Computed values

RuCo2Ga3 [P4/mmm] was studied in PBEsol (remark: without LO-TO splitting), where its highest zone-center phonon frequency equals 263 cm⁻¹. Within HSE06, Ti4ZnInN2 [P-6m2] (remark: without LO-TO splitting) is found to have a highest zone-center phonon frequency of 608 cm⁻¹. Within PBEsol, rhombohedral Zn₂RuGa₃ [No. 166] (remark: without LO-TO splitting) is found to have a highest zone-center phonon frequency of 357 cm⁻¹. Within PBEsol, orthorhombic MgPt₅ [No. 65] (remark: without LO-TO splitting) is found to have a highest zone-center phonon frequency of 297 cm⁻¹.